Simulation summary

Calculations on PdNi₂Al in P4/mmm, #123 with r2SCAN meta-GGA yield a density of states within about 0.2 eV of the Fermi energy of 0.627 states/eV per atom, an average Fermi velocity of 3.216 10⁵ m/s, a spin polarisation near the Fermi level of -64.96 %, an isotropic shear modulus μ (Hill approximation) of 87.61 GPa, a Hill-averaged Young's modulus of 228.3 GPa and an elastic stiffness c11 of 258.6 GPa.
With HSE06 hybrid DFT, we obtain for A15 V₃Au in Pm3̄n, #223 (-2% axial strain in the [110] direction) a density of states within about 0.2 eV of the Fermi energy of 0.609 states/eV per atom.
With N12, we obtain for Ni₂RhAl₄ in R3̄m, #166 a density of states within about 0.2 eV of the Fermi energy of 0.277 states/eV per atom.
With DFT (PBEsol), we obtain for Ti₂TaCu₆ in P6/mmm, #191 (under 3 GPa) a density of states within about 0.2 eV of the Fermi energy of 0.487 states/eV per atom.
Calculations on TiSnTaS6 in P3m1 with rVV10 yield a density of states within about 0.2 eV of the Fermi energy of 0.339 states/eV per atom.
With WC, we obtain for CaLaPd₂As₂ in P3̄m1, #164 ((0001) plane strained biaxially by -0.75%) a density of states within about 0.2 eV of the Fermi energy of 0.276 states/eV per atom.
With r2SCAN meta-GGA, we obtain for PdAu₂Zn₅ in I4/mmm, #139 (under 8 GPa) a density of states within about 0.2 eV of the Fermi energy of 0.201 states/eV per atom.
With BEEF-vdW, we obtain for Co₃Pt in I4/mmm, #139 (-4.5% axial strain in the [001] direction) a density of states within about 0.2 eV of the Fermi energy of 1.057 states/eV per atom, a spin polarisation near the Fermi level of -73.74 % and a largest atomic spin magnetic moment of 1.764 μ_B.
With r2SCAN meta-GGA, we obtain for Ga5As2Sb3 in R3m (+1.5% biaxial strain in the (0001) plane) a density of states within about 0.2 eV of the Fermi energy of 0.029 states/eV per atom, a strain energy of 4.594 meV/atom and a mean in-plane normal stress in the tension-positive convention of 1.891 GPa.
Calculations on FeHg2Al3Ga3 in P-62m with r2SCAN meta-GGA yield a density of states within about 0.2 eV of the Fermi energy of 0.503 states/eV per atom, a spin polarisation near the Fermi level of -36.89 % and a largest atomic spin magnetic moment of 1.596 μ_B.
Calculations on Fe₆CdSi in R3̄m, #166 with DFT (PBEsol) yield a density of states within about 0.2 eV of the Fermi energy of 0.881 states/eV per atom, a spin polarisation near the Fermi level of -42.72 % and a largest atomic spin magnetic moment of 2.367 μ_B.
With AM05, we obtain for Nb₅Se₄ in I4/m, #87 a density of states within about 0.2 eV of the Fermi energy of 0.571 states/eV per atom.